compound; space group; system; method; remark; result; lab value
BaMoO4; P21/m, No. 11; holes; HSE06+SOC; -; "Seebeck coefficient at 900 K (doping 1e+18 per cm³) 837 μV/K; Seebeck coefficient at 900 K (doping 1e+19 per cm³) 638 μV/K; Seebeck coefficient at 900 K (doping 1e+20 per cm³) 440 μV/K; Seebeck coefficient at 900 K (doping 1e+21 per cm³) 241 μV/K"; -
HK3MoOS4; Pmn21, No. 31; -; r2SCAN+rVV10 and r2SCAN; -; "largest longitudinal e 0.11 C/m²; largest longitudinal d 3.1 pC/N; largest shear d 6.0 pC/N; size of hydrostatic d 3.0 pC/N; largest longitudinal g 58.3 mV m/N; largest thickness coupling k2 0.5 %"; -
La2ZnPtO6; P21/c; -; r2SCAN meta-GGA; -; "band gap's slope at 300 K -0.64 meV/K; band gap's zero point shift -374 meV; band gap's shift at 300 K -471 meV; band gap's change from 0 to 300 K -97 meV; mean electronic permittivity 5.80"; -
O6Sb2W; P21, No. 4; -; r2SCAN meta-GGA; -; "rms displacement at 298 K (W, a) 0.066 Å; rms displacement at 298 K (W, b) 0.073 Å; rms displacement at 298 K (W, c) 0.072 Å; rms displacement at 298 K (Sb, a) 0.089 Å; rms displacement at 298 K (Sb, b) 0.095 Å; rms displacement at 298 K (Sb, c) 0.097 Å"; -
CsGdMo2O8; P2/c, No. 13; 600 K; r2SCAN meta-GGA; -; "frequency below which heat is carried in 100 nm grains (50%) 90 cm-1; frequency below which heat is carried in 100 nm grains (90%) 807 cm-1"; -
Cu4HfTe4; I-42m, No. 121; -; r2SCAN+SOC; The undoped crystal's own electrons and holes change the coefficient by 10 μV/K or more up to 10¹⁸ per cm³ at 900 K, and the second set's often at heavier doping and lower temperature too. Those values hang on the gap, and on giving electrons and holes the same relaxation time. r2SCAN usually makes a gap too narrow. HSE06 gives these bands a gap of 1.88 eV; "undoped conductivity over relaxation time (a, 900 K) 0.0030 ×10¹⁸ per Ω m s; undoped conductivity over relaxation time (c, 900 K) 0.0038 ×10¹⁸ per Ω m s"; -
GeMgNa2O4; Pc, No. 7; negative charge carriers (e⁻); r2SCAN+SOC; -; "Seebeck coefficient at 600 K (doping 1e+18 per cm³) -470 μV/K; Seebeck coefficient at 600 K (doping 1e+19 per cm³) -276 μV/K; Seebeck coefficient at 600 K (doping 1e+20 per cm³) -108 μV/K"; -
montebrasite (AlHLiO5P); -; -; r2SCAN meta-GGA; -; "electronic permittivity 2.64; ionic permittivity 4.25; refractive index 1.62; birefringence 0.029; reflectance below the gap 0.057; electronic polarisability 6.77 Å³ per formula unit"; refractive index = 1.613 (montebrasite, at 589 nm, least principal value)
Cd2FeGeO4; P1, No. 1; 300 K; r2SCAN+U; -; "cubic forces at classical thermal displacements percent of harmonic 19; four phonon percent of heat carrying phonons scattering 19; tunnelling percent of conductivity 30"; -
CaCoO8P2Sr; P-1, No. 2; -; PBEsol+U; -; "strongest infrared line 918 cm-1; strongest infrared line's intensity 951 km/mol; total infrared intensity 8375 km/mol; highest polar longitudinal frequency 1126 cm-1"; -
Li2AgIn; F-43m; -; r2SCAN meta-GGA; -; "superconducting gap 0.034 meV; London penetration depth 31 nm; coherence length 4800 nm; Sommerfeld coefficient with phonon enhancement 4.1 mJ/(K² mol of formula units); states of both spins at Fermi level 0.31 per eV per atom; plasma energy 7.5 eV"; -
BaCuP; P-6m2, No. 187; -; r2SCAN meta-GGA; -; static dielectric constant 19; -
Sr3CaMn2O5S2; I-4m2; at 600 K; r2SCAN meta-GGA; -; "median speed (heat carriers along the best direction) 2.2 km/s; median lifetime (heat carriers along the best direction) 1.9 ps"; -
CaO3Zr; R3c, No. 161; holes; r2SCAN+SOC; -; "Seebeck coefficient at 600 K (doping 1e+18 per cm³) 868 μV/K; Seebeck coefficient at 600 K (doping 1e+19 per cm³) 670 μV/K; Seebeck coefficient at 600 K (doping 1e+20 per cm³) 472 μV/K; Seebeck coefficient at 600 K (doping 1e+21 per cm³) 274 μV/K"; -
Ti2AlC MAX phase; P63/mmc; -; r2SCAN meta-GGA; -; "percent change of axes for 1 percent of volume (a) 0.32; percent change of axes for 1 percent of volume (c) 0.36"; -
chalcopyrite AgAlS2; -; holes; r2SCAN+SOC; -; "Seebeck coefficient at 900 K (doping 1e+18 per cm³) 822 μV/K; Seebeck coefficient at 900 K (doping 1e+19 per cm³) 624 μV/K; Seebeck coefficient at 900 K (doping 1e+20 per cm³) 425 μV/K; Seebeck coefficient at 900 K (doping 1e+21 per cm³) 224 μV/K"; -